Computed values

lanthanum scandium thallium carbide La3Sc3Tl2C2 in P-4m2, #115, (001) in-plane biaxial strain of -3%
functional: PBEsol
strain energy per atom: 20.25 meV atom⁻¹
mean biaxial stress (tension positive): -4.952 GPa

ordered Ga0.25In0.75N in Pm, #6, (001) in-plane biaxial strain of +1%
functional: PBE
strain energy per atom: 2.010 meV atom⁻¹
mean biaxial stress (tension positive): 2.244 GPa

ordered InTe0.5Se0.5 in P-6m2, #187, (0001) in-plane biaxial strain of +4.5%
functional: r2SCAN+D3(BJ)
strain energy per atom: 26.70 meV atom⁻¹
mean biaxial stress (tension positive): 2.711 GPa

ordered Mg0.375Cd0.625 in P3m1, #156, uniaxial [1-100] strain of +1.5%
functional: MACE-MPA-0 (machine-learned potential)
strain energy per atom: 0.343 meV atom⁻¹
longitudinal stress in uniaxial tension (+) or compression (−): 0.329 GPa

scandium lead niobium oxide ScPb2NbO6 in Amm2, #38, (100) in-plane biaxial strain of +1%
functional: PBE
strain energy per atom: 0.859 meV atom⁻¹
mean biaxial stress (tension positive): 1.196 GPa

HfZrS4, sheet, -2% biaxial strain in its plane
functional: LDA
strain energy per atom: 9.978 meV atom⁻¹
average in-plane stress σ2D (+ tensile, − compressive): -2.155 N/m

Pb4SSe3 in P4/mmm, -1.5% uniaxial strain along [001]
functional: r2SCAN
strain energy per atom: 2.853 meV atom⁻¹
longitudinal stress in uniaxial tension (+) or compression (−): -2.137 GPa

FePtNi6 intermetallic in P4/mmm, #123, uniaxial [110] strain of +2%
functional: MACE-MPA-0 (machine-learned potential)
strain energy per atom: 3.491 meV atom⁻¹
longitudinal stress in uniaxial tension (+) or compression (−): 4.595 GPa

tin silicide SnSi2 in Cm, #8, uniaxial [100] strain of +2.4%
functional: PBEsol
strain energy per atom: 4.502 meV atom⁻¹
longitudinal stress in uniaxial tension (+) or compression (−): 2.446 GPa

Ag2InGaTe4 in Fmm2, +3.6% uniaxial strain along [010]
functional: PET-OMAD-S (machine-learned potential)
strain energy per atom: 5.508 meV atom⁻¹
longitudinal stress in uniaxial tension (+) or compression (−): 1.441 GPa

HfTiN in Pmn21, +3.6% uniaxial strain along [010], other dimensions held
functional: MACE-MPA-0 (machine-learned potential)
strain energy per atom: 17.03 meV atom⁻¹
longitudinal stress in uniaxial tension (+) or compression (−): 10.46 GPa

ScInO3 in R32, +1% uniaxial strain along [1-100]
functional: SevenNet-l3i5 (machine-learned potential)
strain energy per atom: 0.684 meV atom⁻¹
longitudinal stress in uniaxial tension (+) or compression (−): 1.738 GPa

IGZO (InGaZnO4) in R3m, #160, sheared by +2.25% between the [0001] and [1-100] axes
functional: PBEsol
strain energy per atom: 1.122 meV atom⁻¹
shear stress τ: 1.339 GPa

TaSiC2 in P6_3mc, #186, (0001) in-plane biaxial strain of +0.75%
functional: PET-MAD-S 1.6 (machine-learned potential)
strain energy per atom: 1.705 meV atom⁻¹
mean biaxial stress (tension positive): 2.825 GPa

silica (SiO2) in P6_222, #180, (0001) in-plane biaxial strain of +1%
functional: PET-OMat-S (machine-learned potential)
strain energy per atom: 1.293 meV atom⁻¹
mean biaxial stress (tension positive): 1.490 GPa

SrCu2B2O6 in I4/mcm, +2% biaxial strain in the (100) plane
functional: PET-OMat-S+D3(BJ) (machine-learned potential)
remark: not the ground state
strain energy per atom: 4.639 meV atom⁻¹
mean biaxial stress (tension positive): 2.922 GPa

Zn4Cd2S3Te3 in Cm, #8, (001) in-plane biaxial strain of +1%
functional: r2SCAN
strain energy per atom: 1.178 meV atom⁻¹
mean biaxial stress (tension positive): 0.747 GPa

GaPb3 in P63/mmc, +3% biaxial strain in the (0001) plane, other dimensions held
functional: MACE-MPA-0 (machine-learned potential)
strain energy per atom: 12.52 meV atom⁻¹
mean biaxial stress (tension positive): 2.122 GPa

Ba2ZrTiO6 in P4/mmm, +1.5% biaxial strain in the (001) plane
functional: rigid-ion Morse (force field)
strain energy per atom: 6.150 meV atom⁻¹
mean biaxial stress (tension positive): 4.620 GPa

Sn2Si4C5Ge in P3m1, #156, under biaxial strain of +3.6% in the (10-10) plane, other dimensions fixed
functional: SevenNet-0 (machine-learned potential)
strain energy per atom: 35.91 meV atom⁻¹
mean biaxial stress (tension positive): 10.34 GPa

RbPb2PBr2 in P-6m2, +1% biaxial strain in the (0001) plane
functional: RPBE
strain energy per atom: 0.953 meV atom⁻¹
mean biaxial stress (tension positive): 0.438 GPa

tungsten trioxide (WO3) in Pm-3m, #221, +2.4% [111] uniaxial strain, lateral dimensions fixed
functional: PBEsol
strain energy per atom: 7.758 meV atom⁻¹
longitudinal stress in uniaxial tension (+) or compression (−): 7.866 GPa

ThB12 in Fm-3m, -1.2% biaxial strain in the (111) plane
functional: CHGNet 0.3.0 (machine-learned potential)
strain energy per atom: 2.279 meV atom⁻¹
mean biaxial stress (tension positive): -3.864 GPa

CuIn2Al3O8 in Cm, +1.6% biaxial strain in the (001) plane
functional: SevenNet-l3i5 (machine-learned potential)
strain energy per atom: 4.132 meV atom⁻¹
mean biaxial stress (tension positive): 3.626 GPa